DFT results

At the r²SCAN with HSE06 band edges level, V_Zn in zinc sulphide (P3m1) (Wyck. 1b, frac. coords. 1/3 2/3 0.13) shows a unpaired electrons (charge +2) of 0.00, a unpaired electrons (charge 0) of 0.00, a unpaired electrons (charge -1) of 1 and a unpaired electrons (charge -2) of 0.00.
According to r²SCAN with HSE06 band edges, Bi vacancy in Bi2Si3O9 (P63/m) (remark: further charges may be stable) has a unpaired electrons (charge +1) of 0.00, a unpaired electrons (charge -1) of 0.00, a unpaired electrons (charge -2) of 1 and a unpaired electrons (charge -3) of 0.00.
At the r²SCAN with HSE06 band edges level, Y_i in 2H-YCuO2 (P63/mmc) shows a unpaired electrons (charge -3) of 0.00.
According to r²SCAN with HSE06 band edges, S_O in gamma-tellurium dioxide (P212121) (4a position with (x, y, z) = (0.17, 0.25, 0.22)) (remark: further charges may be stable) has a unpaired electrons (charge +3) of 1, a unpaired electrons (charge +2) of 0.00 and a unpaired electrons (charge 0) of 0.00.
At the r²SCAN with HSE06 band edges level, H vacancy in RbZn(HSeO3)2Cl (P2/c) (remark: further charges may be stable) shows a unpaired electrons (charge 0) of 1 and a unpaired electrons (charge -1) of 0.00.
At the r²SCAN with HSE06 band edges level, Ti_Pb in macedonite (PTO) (remark: further charges may be stable) shows a unpaired electrons (charge +2) of 0.00 and a unpaired electrons (charge +1) of 1.
According to r²SCAN+rVV10 with HSE06 band edges, interstitial Ba in Ba2CaTe3 (P-3m1) has a unpaired electrons (charge +2) of 0.00 and a unpaired electrons (charge +1) of 1.
According to r²SCAN with HSE06 band edges, Cl_O in t-lanthanum niobate (remark: further charges may be stable) has a unpaired electrons (charge +1) of 0.00 and a unpaired electrons (charge 0) of 1.
According to r²SCAN with HSE06 band edges, O vacancy in Sr3W2O9 (C2/c) (site 8f at 0.16 0.01 0.41) (remark: further charges may be stable) has a unpaired electrons (charge +2) of 0.00, a unpaired electrons (charge +1) of 1 and a unpaired electrons (charge 0) of 0.00.
At the r²SCAN with HSE06 band edges level, Mg_i in Mg4HgS5 (R3m) shows a unpaired electrons (charge +2) of 0.00, a unpaired electrons (charge +1) of 1 and a unpaired electrons (charge 0) of 0.00.
At the r²SCAN+rVV10 with HSE06 band edges level, N on O's site in C8H6Cl2O4 (Pnma) (site 8d at 0.1 0.1 0.12) shows a unpaired electrons (charge 0) of 1 and a unpaired electrons (charge -1) of 0.00.
At the r²SCAN with HSE06 band edges level, O vacancy in rhombohedral LaOF (R-3m) (remark: further charges may be stable) shows a unpaired electrons (charge +2) of 0.00, a unpaired electrons (charge +1) of 1 and a unpaired electrons (charge 0) of 0.00.